DFT results

With vdW-DF2, we obtain for CO2 on unpassivated TiN(100) (molecularly adsorbed at 0.86 per nm²) a shortest bond length between an C atom of the adsorbate and an N atom of the surface of 1.41 Å.